Simulation summary

C3Nb2Ta2 in #12 | DFT (r2SCAN) | Nb quadrupolar coupling magnitude 13.7 MHz | highest NQR transition frequency for Nb 2.29 MHz
FeCH3PO3·H2O in #4 | r2SCAN+rVV10 | n(Fe 3d) per atom summed over filled states 6.2 | occupied Fe 3d band center relative to the valence band maximum -3.03 eV | n(H 1s) per atom summed over filled states 0.5 | occupied H 1s band center relative to the valence band maximum -8.11 eV | n(C 2p) per atom summed over filled states 3.6 | occupied C 2p band center relative to the valence band maximum -7.15 eV
Ca2ZnIn in Fm-3m | DFT (r2SCAN) | bulk modulus 38 GPa
Rb2MoO2F4 in Cmc21 | DFT (r2SCAN) | n(Rb 4p) per atom summed over filled states 6.0 | occupied Rb 4p band center relative to the valence band maximum -7.59 eV | n(Mo 4d) per atom summed over filled states 3.2 | occupied Mo 4d band center relative to the valence band maximum -3.74 eV | n(O 2p) per atom summed over filled states 4.6 | occupied O 2p band center relative to the valence band maximum -1.53 eV